Within r²SCAN+rVV10, BaAu2SiTe4 (space group I-42m) is found to have a states at the Fermi level of 0.054 per eV per atom.

Within r²SCAN shifted to the HSE06 gap, Ba2ZnMoN4 (space group Pmmn) is found to have a computed onset above band gap of 0.05 eV, an onset of direct absorption at 10 per μm of 3.76 eV, a direct absorption at 589 nm of 0.00 per μm and an efficiency of an ideal solar cell 0.5 μm thick by direct absorption of 16.8 %.

FrRb4Au5 (space group P4/mmm) was studied in hybrid DFT (HSE06), where its computed band gap equals 0.46 eV.

VPd3 (space group P63/mmc) was studied in DFT (r2SCAN), where its reflectance (450 nm) equals 61 %, its reflectance (550 nm) equals 63 %, its reflectance (633 nm) equals 63 % and its reflectance (650 nm) equals 63 %.

Within r²SCAN+rVV10, TlAgTcBr6 (space group P312) is found to have a mean Bader charge (Tl) of 0.72 e, a mean Bader charge (Ag) of 0.54 e, a mean Bader charge (Tc) of 1.42 e and a mean Bader charge (Br) of -0.45 e.

Within DFT (r2SCAN), Pd3Pb (space group Pm-3m) is found to have a nearest neighbours (Pd–Pb) of 2.88 Å and a nearest neighbours (Pd–Pd) of 2.88 Å.

Within DFT (r2SCAN), Y3Cu2In4 (space group C2/m) is found to have an interband ε2 (3 eV) of 13 and an interband ε2 (5 eV) of 7.7.

LaYNiCu (space group Amm2) was studied in DFT (r2SCAN), where its nearest neighbours (Ni–Cu) equals 2.64 Å, its nearest neighbours (Y–Ni) equals 2.86 Å and its nearest neighbours (La–Cu) equals 2.95 Å.

Nb2GaB (space group P63/mmc) was studied in DFT (r2SCAN), where its plasma frequency equals 3.53 eV, its rms Fermi velocity equals 5.53 ×10⁵ m/s, its resistivity times mean free path equals 23.3 ×10⁻¹⁶ Ω m², its lowest plasma frequency equals 3.28 eV, its highest plasma frequency equals 3.99 eV and its resistivity times mean free path along best axis equals 18.4 ×10⁻¹⁶ Ω m².

Within r²SCAN+rVV10, CsScCl4 (space group Pbcn) is found to have a volume of 35.7 Å³ per atom.

Within DFT (r2SCAN), Co3Ga (space group Pmmn) is found to have a permittivity at 633 nm (ε1) of -14 and a permittivity at 633 nm (ε2) of 20.

Within DFT (r2SCAN), Cu6ZnIn (space group Pmm2) is found to have a shear modulus of 39.1 GPa, a Young's modulus of 107 GPa, a Poisson ratio of 0.37, a density of 9.06 g/cm³, a hydrostatic bulk modulus of 137 GPa and a universal anisotropy index of 0.77.

CaLaY2 (space group R-3m) was studied in DFT (r2SCAN), where its field gradient's asymmetry (Y) equals 0.00.

UTeF (space group P-6m2) was studied in DFT (r2SCAN), where its states at the Fermi level equals 0.051 per eV per atom.

Ce5Sb3 (space group P63/mcm) was studied in r²SCAN+rVV10, where its net spin moment (with spin-orbit coupling) equals 3.95 μB per formula unit.

CaAgSn2S4 (space group P2/m) was studied in DFT (r2SCAN), where its resistivity times mean free path along worst axis equals 45.1 ×10⁻¹⁶ Ω m².